TASK run on V_O near the interfaces of SiO2 on polar-terminated Al0.25Ga0.75N, interface 2, Al0.25Ga0.75N (000-1) (N face)/amorphous SiO2, d = 5.8 Å into the SiO2, site bonded to 2 Si atoms (remark: one site in one model; shallow levels aren't counted; a nearby site is lower; a lower state of another sort isn't counted) finished: energetically favoured charge state with E_F at the top of the Al0.25Ga0.75N valence band = 2 e, q (E_F at Al0.25Ga0.75N CBM) = 0.00 e
r²SCAN run on substitutional Ga on the Si site near the interface of Si3N4 on the polar faces of Al0.25Ga0.75N, amorphous Si3N4 on Al0.25Ga0.75N(0001) (metal polarity), interface 1, 5.6 Å into the Si3N4, N coordination 4 (remark: one site in one model; shallow levels aren't counted; includes a wider rearrangement of the stack) finished: energetically favoured charge state with E_F at the top of the Al0.25Ga0.75N valence band = 1 e, q (E_F at Al0.25Ga0.75N CBM) = -1 e
HISS run on an N dangling bond (backed by two Ga and one Al) with added F near the interface of Al2O3 on Al0.25Ga0.75N(0001), 1.3 Å into the Al0.25Ga0.75N from interface 2, the N face, (000-1), of Al0.25Ga0.75N against Al2O3 (remark: one site in one model; shallow levels aren't counted; a lower structure may be missing; the passivant doesn't stay bonded at the defect; the defect moves or rebonds away from this site) finished: energetically favoured charge state with E_F at the top of the Al0.25Ga0.75N valence band = 0.00 e, q (E_F at Al0.25Ga0.75N CBM) = -2 e